Computed values

Calculations on Na6CuPd2O6 (Immm) (temperature: 800) with PET-OMat, by classical dynamics at 300 K yield a linear thermal expansion at 300 K in dynamics under a universal potential of 19.1 10⁻⁶/K.
With PET-MAD, by classical dynamics at 300 K, we obtain for zirconium oxyphosphate (C2/m) (temperature: 1200) a linear thermal expansion at 300 K in dynamics under a universal potential of 2.1 10⁻⁶/K.
Calculations on Ti$_3$Pt$_3$Al$_2$ (P6$_3$/mcm) (temperature: 1200) with PET-MAD, by classical dynamics at 300 K yield a linear thermal expansion at 300 K in dynamics under a universal potential of 10.6 10⁻⁶/K.
Calculations on FeAl$_3$O$_6$ (R3) (temperature: 1600) with PET-OMat, by classical dynamics at 300 K yield a linear thermal expansion at 300 K in dynamics under a universal potential of 10.1 10⁻⁶/K.
With PET-MAD, by classical dynamics at 300 K, we obtain for barium lutetium tantalate (Fm$\bar{3}$m) (temperature: 3200) a linear thermal expansion at 300 K in dynamics under a universal potential of 9.2 10⁻⁶/K.
Calculations on NpNiB4 (Pbam) (temperature: 1600) with PET-OMat, by classical dynamics at 300 K yield a linear thermal expansion at 300 K in dynamics under a universal potential of 10.7 10⁻⁶/K.
With PET-MAD, by classical dynamics at 300 K, we obtain for Ba$_5$TlBi$_2$ (I4/mcm) (temperature: 400) a linear thermal expansion at 300 K in dynamics under a universal potential of 12.0 10⁻⁶/K.
Calculations on Th2PaO6 (P-3m1) (temperature: 2400) with PET-OMat, by classical dynamics at 300 K yield a linear thermal expansion at 300 K in dynamics under a universal potential of 11.1 10⁻⁶/K.
With PET-MAD, by classical dynamics at 300 K, we obtain for Hf$_5$NiSb$_3$ (P6$_3$/mcm) (temperature: 1600) a linear thermal expansion at 300 K in dynamics under a universal potential of 10.7 10⁻⁶/K.
With PET-MAD, by classical dynamics at 300 K, we obtain for ThIr$_2$Si$_2$ (I4/mmm) (temperature: 1600) a linear thermal expansion at 300 K in dynamics under a universal potential of 8.0 10⁻⁶/K.
With PET-MAD, by classical dynamics at 300 K, we obtain for W$_2$BeB$_2$ (Immm) (temperature: 1600) a linear thermal expansion at 300 K in dynamics under a universal potential of 9.0 10⁻⁶/K.
Calculations on Ba$_2$Zn$_3$Si$_2$O$_9$ (R3) (temperature: 1200) with PET-MAD, by classical dynamics at 300 K yield a linear thermal expansion at 300 K in dynamics under a universal potential of 14.9 10⁻⁶/K.
With PET-MAD, by classical dynamics at 300 K, we obtain for TcAlSi (P4/nmm) (temperature: 1200) a linear thermal expansion at 300 K in dynamics under a universal potential of 10.0 10⁻⁶/K.
Calculations on ThNi8BeSi4 (I4/mcm) (temperature: 1600) with PET-MAD, by classical dynamics at 300 K yield a linear thermal expansion at 300 K in dynamics under a universal potential of 12.2 10⁻⁶/K.
Calculations on LuPtSn (F-43m) (temperature: 1200) with PET-MAD, by classical dynamics at 300 K yield a linear thermal expansion at 300 K in dynamics under a universal potential of 10.5 10⁻⁶/K.
Calculations on monoclinic wolframite-type copper(II) tungstate (temperature: 800) with PET-OMat, by classical dynamics at 300 K yield a linear thermal expansion at 300 K in dynamics under a universal potential of 5.7 10⁻⁶/K.